Calculated properties

Task: estimate the v2-sregTM result for a Pt(Si) (q = 0) center (site 3 of 3) in Y₂Ir₃PtSi₄ (P4̄m2, No. 115) (30 atoms per supercell).
Answer: near-Fermi-level density of states (DOS, window half-width ≈ 0.4 eV) 0.494 states/eV per atom